Calculated properties

- TaNb2C2 (R-3m, no. 166): vdW-DF-cx DOS within ~0.2 eV of E_F 0.374 states/eV per atom
- rocksalt InN, +0.5% uniaxial strain along [111]: DFT (PBEsol) DOS within ~0.2 eV of E_F 0.023 states/eV per atom, E(ε) − E(0) 0.294 meV atom⁻¹, uniaxial stress (+ tensile, − compressive) 1.507 GPa
- CaAu3SnGe (P-6m2, no. 187): PBEsol+SOC DOS within ~0.2 eV of E_F 0.446 states/eV per atom
- ε-Ti2N (P42/mnm, no. 136): hybrid DFT (HSE06) DOS within ~0.2 eV of E_F 0.340 states/eV per atom
- AuCuGa (P3m1, no. 156): r2SCAN+SOC DOS within ~0.2 eV of E_F 0.282 states/eV per atom, average v_F 9.393 10⁵ m/s
- SrYSi4 (I-4m2, no. 119): optB88-vdW DOS within ~0.2 eV of E_F 0.305 states/eV per atom
- MgSc3Ru2 (P4/mmm, no. 123): AM05 DOS within ~0.2 eV of E_F 0.627 states/eV per atom
- Zr3Cu4Ge2 (P-62m, no. 189): hybrid DFT (HSE06) DOS within ~0.2 eV of E_F 0.291 states/eV per atom
- RuMoCN (Amm2, no. 38): BEEF-vdW (remark: doubtful: the average over energy may be far from the value at the Fermi level itself, and can even change the other way) DOS within ~0.2 eV of E_F 0.490 states/eV per atom
- Hg2Zn (P-3m1, no. 164): DFT (PBEsol) DOS within ~0.2 eV of E_F 0.310 states/eV per atom, VRH shear modulus G 6.70 GPa, Young's modulus (Voigt–Reuss–Hill average) 19.26 GPa, isotropic Poisson ratio (VRH) 0.437
- NiS2 (P-3m1, no. 164), on the lattice of NiSe2: rSCAN DOS within ~0.2 eV of E_F 0.492 states/eV per atom, average v_F 3.168 10⁵ m/s
- LuTaC2 (R-3m, no. 166): LDA (VWN) DOS within ~0.2 eV of E_F 0.164 states/eV per atom, average v_F 5.368 10⁵ m/s
- IrSn2 (P42/mnm, no. 136): HSE12 DOS within ~0.2 eV of E_F 0.173 states/eV per atom, relative energy E_rel (reference: Fm-3m structure) 80.20 meV atom⁻¹
- TiNiSi4 (R-3m): r2SCAN+rVV10 DOS within ~0.2 eV of E_F 0.321 states/eV per atom
- Eu2AgMg (Amm2, no. 38): LDA+U DOS within ~0.2 eV of E_F 0.755 states/eV per atom, average v_F 3.700 10⁵ m/s, spin polarisation near the Fermi level 11.18 %, highest spin moment of any atom 6.811 μ_B
- NbSiSb (P4/nmm): DFT (PBEsol) DOS within ~0.2 eV of E_F 0.180 states/eV per atom, VRH shear modulus G 109.1 GPa, Young's modulus (Voigt–Reuss–Hill average) 262.5 GPa, elastic constant C11 266.4 GPa, elastic constant C12 93.36 GPa, elastic constant C13 82.18 GPa